When the ionization of [Hf(C₆H₅O₇)(OH)(H₂O)₃] in water to its conjugate base [Hf(C₆H₅O₇)(OH)₂(H₂O)₂]⁻ and H⁺ (ligand, in any protonation state: citrate) is calculated with r2SCAN-D4/SMD//B3LYP-D4 with 12 explicit outer waters (remark: the same calculation in ωB97M-V/SMD missed its lab check; the method's mean absolute error on like measurements is 2.6 log units), the pKa value at 25 °C is 5.6.
We ran LC-ωPBE-D3(BJ)/SMD//B3LYP-D4 with no outer waters and a literature proton hydration energy on the dissociation of [Ru(C₂H₈N₂)(H₂O)₄]³⁺ into [Ru(C₂H₈N₂)(OH)(H₂O)₃]²⁺ and H⁺ in water (ligand, in any protonation state: ethylenediamine) (remark: the same calculation in ωB97M-V/SMD missed its lab check; the method's mean absolute error on like measurements is 4.1 log units) and found that its pKa value at 25 °C is -1.6.
When the acid dissociation [Mg(OH)(H₂O)₅]⁺ ⇌ [Mg(OH)₂(H₂O)₄] + H⁺ in water is calculated with PBE0-D3(BJ)/SMD//B3LYP-D4 with 12 explicit outer waters (remark: the same calculation in ωB97M-V/SMD missed its lab check; the method's mean absolute error on like measurements is 2.2 log units), the pKa value at 25 °C is 11.4.
When the ionization of [Co(C₃H₂O₄)(H₂O)₄] in water to its conjugate base [Co(C₃H₂O₄)(OH)(H₂O)₃]⁻ and H⁺ (ligand, in any protonation state: malonate) is calculated with r2SCAN-D4/SMD//B3LYP-D4 with 12 explicit outer waters (remark: the same calculation in ωB97M-V/SMD missed its lab check; the method's mean absolute error on like measurements is 2.6 log units), the pKa value at 25 °C is 7.1.
We ran r2SCAN-D4/SMD//B3LYP-D4 with no outer waters and a literature proton hydration energy on the aqueous equilibrium C6H20N4²⁺ ⇌ C6H19N4⁺ + H⁺ (ligand, in any protonation state: triethylenetetramine) (remark: the same calculation in ωB97M-V/SMD missed its lab check; the method's mean absolute error on like measurements is 3.4 log units) and found that its pKa value at 25 °C is 8.2.
We ran r2SCAN-D4/SMD//B3LYP-D4 with no outer waters and a literature proton hydration energy on the ionization of [Cu(HSO₄)(H₂O)₃] in water to its conjugate base [Cu(SO₄)(H₂O)₃]⁻ and H⁺ (ligand, in any protonation state: sulfate) (remark: the same calculation in ωB97M-V/SMD missed its lab check; the method's mean absolute error on like measurements is 4.0 log units) and found that its pKa value at 25 °C is 1.2.
When the reaction [FeCl₂(H₂O)₄]⁺ ⇌ [FeCl₂(OH)(H₂O)₂] + H₂O + H⁺ in aqueous solution is calculated with LC-ωPBE-D3(BJ)/SMD//B3LYP-D4 with no outer waters and a literature proton hydration energy (remark: the same calculation in ωB97M-V/SMD missed its lab check; the method's mean absolute error on like measurements is 4.1 log units), the pKa value at 25 °C is 0.1.
When the aqueous-phase deprotonation [Sr(H₂O)₉]²⁺ → [Sr(OH)(H₂O)₇]⁺ + H⁺ + H₂O is calculated with ωB97M-V/SMD//B3LYP-D4 with no outer waters and a literature proton hydration energy (remark: this method missed its lab check; the method's mean absolute error on like measurements is 4.1 log units), the pKa value at 25 °C is 14.8 and the standard Gibbs energy of reaction (Δ_rG°) at 25 °C is 84.4 kJ mol⁻¹.
We ran PBE0-D3(BJ)/SMD//B3LYP-D4 with no outer waters and a literature proton hydration energy on [Ni(C₂H₃N₃)(H₂O)₅]²⁺(aq) ⇌ [Ni(C₂H₂N₃)(H₂O)₅]⁺(aq) + H⁺(aq) (ligand, in any protonation state: 1,2,4-triazole) (remark: the same calculation in ωB97M-V/SMD missed its lab check; the method's mean absolute error on like measurements is 4.1 log units) and found that its pKa value at 25 °C is 6.6.
We ran r2SCAN-D4/SMD//B3LYP-D4 with no outer waters and a literature proton hydration energy on [Fe(OH)(H₂O)₅]²⁺(aq) ⇌ [Fe(OH)₂(H₂O)₄]⁺(aq) + H⁺(aq) (remark: the same calculation in ωB97M-V/SMD missed its lab check; the method's mean absolute error on like measurements is 4.0 log units) and found that its pKa value at 25 °C is 0.2.
When the aqueous equilibrium C2H3N3 ⇌ C2H2N3⁻ + H⁺ (ligand, in any protonation state: 1,2,4-triazole) is calculated with ωB97M-V/SMD//B3LYP-D4 with 12 explicit outer waters plus a DLPNO-CCSD(T) correction found without them (remark: the method's mean absolute error on like measurements is 1.0 log units), the pKa value at 25 °C is 9.3.
We ran r2SCAN-D4/SMD//B3LYP-D4 with no outer waters and a literature proton hydration energy on the deprotonation of [TeO(OH)₂(H₂O)] in water to give [TeO₂(OH)]⁻, H₂O and H⁺ (remark: the same calculation in ωB97M-V/SMD missed its lab check; the method's mean absolute error on like measurements is 4.0 log units) and found that its pKa value at 25 °C is 7.9.
When the aqueous equilibrium [MoO2Cl(OH)(H2O)2] ⇌ [MoO3Cl]⁻ + 2 H2O + H⁺ is calculated with r2SCAN-D4/SMD//B3LYP-D4 with no outer waters and a literature proton hydration energy (remark: the same calculation in ωB97M-V/SMD missed its lab check; the method's mean absolute error on like measurements is 4.0 log units), the pKa value at 25 °C is -3.2.
When [Zn(NH₂OH)(H₂O)₅]²⁺(aq) ⇌ [Zn(NH₂OH)(OH)(H₂O)₄]⁺(aq) + H⁺(aq) (ligand, in any protonation state: hydroxylamine) is calculated with PBE0-D3(BJ)/SMD//B3LYP-D4 with 12 explicit outer waters (remark: the same calculation in ωB97M-V/SMD missed its lab check; the method's mean absolute error on like measurements is 2.2 log units), the pKa value at 25 °C is 5.3.
When the ionization of [Zr(OH)₄(H₂O)₂] in water to its conjugate base [Zr(OH)₅(H₂O)]⁻ and H⁺ is calculated with ωB97M-V/C-PCM//B3LYP-D4 with no outer waters and a literature proton hydration energy (remark: the same calculation in ωB97M-V/SMD missed its lab check), the pKa value at 25 °C is 10.1.
We ran PBE0-D3(BJ)/SMD//B3LYP-D4 with 12 explicit outer waters on the aqueous equilibrium [TaF2(OH)4]⁻ ⇌ [TaOF2(OH)3]²⁻ + H⁺ (remark: the same calculation in ωB97M-V/SMD missed its lab check; the method's mean absolute error on like measurements is 2.2 log units) and found that its pKa value at 25 °C is 5.6.
When [Cd(C₃H₄N₂)(H₂O)₅]²⁺(aq) ⇌ [Cd(C₃H₄N₂)(OH)(H₂O)₄]⁺(aq) + H⁺(aq) (ligand, in any protonation state: imidazole) is calculated with r2SCAN-D4/SMD//B3LYP-D4 with 12 explicit outer waters (remark: the same calculation in ωB97M-V/SMD missed its lab check; the method's mean absolute error on like measurements is 2.6 log units), the pKa value at 25 °C is 6.6.
We ran ωB97M-V/C-PCM//B3LYP-D4 with no outer waters and a literature proton hydration energy on [Ti(OH)(H₂O)₅]²⁺(aq) ⇌ [Ti(OH)₂(H₂O)₄]⁺(aq) + H⁺(aq) (remark: the same calculation in ωB97M-V/SMD missed its lab check) and found that its pKa value at 25 °C is -1.7.
When the ionization of [HfCl(OH)₃(H₂O)₂] in water to its conjugate base [HfCl(OH)₄(H₂O)]⁻ and H⁺ is calculated with PBE0-D3(BJ)/SMD//B3LYP-D4 with 12 explicit outer waters (remark: the same calculation in ωB97M-V/SMD missed its lab check; the method's mean absolute error on like measurements is 2.2 log units), the pKa value at 25 °C is 4.4.
When the aqueous equilibrium [In(C6H4O2)(H2O)4]⁺ ⇌ [In(C6H4O2)(OH)(H2O)3] + H⁺ (ligand, in any protonation state: catecholate) is calculated with ωB97M-V/SMD//B3LYP-D4 with 12 explicit outer waters (remark: this method missed its lab check; the method's mean absolute error on like measurements is 1.6 log units), the pKa value at 25 °C is 5.4 and the standard Gibbs energy of reaction (Δ_rG°) at 25 °C is 31.1 kJ mol⁻¹.
When [VO₂Cl(OH)]⁻ = [VO₃Cl]²⁻ + H⁺ (aqueous) is calculated with ωB97M-V/SMD//B3LYP-D4 with no outer waters and a literature proton hydration energy (remark: this method missed its lab check; the method's mean absolute error on like measurements is 4.1 log units), the pKa value at 25 °C is 11.0 and the standard Gibbs energy of reaction (Δ_rG°) at 25 °C is 62.9 kJ mol⁻¹.
When the aqueous equilibrium HF ⇌ F⁻ + H⁺ is calculated with PBE0-D3(BJ)/SMD//B3LYP-D4 with no outer waters and a literature proton hydration energy (remark: the same calculation in ωB97M-V/SMD missed its lab check; the method's mean absolute error on like measurements is 3.8 log units), the pKa value at 25 °C is 14.1.
When the aqueous equilibrium C10H14N2O8²⁻ ⇌ C10H13N2O8³⁻ + H⁺ (ligand, in any protonation state: ethylenediaminetetraacetate) is calculated with r2SCAN-D4/SMD//B3LYP-D4 with no outer waters and a literature proton hydration energy (remark: the same calculation in ωB97M-V/SMD missed its lab check; the method's mean absolute error on like measurements is 3.4 log units), the pKa value at 25 °C is 13.7.
When the ionization of [PtCl₂(OH)₂(H₂O)₂] in water to its conjugate base [PtCl₂(OH)₃(H₂O)]⁻ and H⁺ is calculated with ωB97M-V/SMD//B3LYP-D4 with no outer waters and a literature proton hydration energy (remark: this method missed its lab check; the method's mean absolute error on like measurements is 4.1 log units), the pKa value at 25 °C is 1.3 and the standard Gibbs energy of reaction (Δ_rG°) at 25 °C is 7.6 kJ mol⁻¹.